Computed values

According to DFT (PBE), ordered Mg₀.₅Zn₀.₅Se (P3m1) has an electron band mass of 0.14 m₀.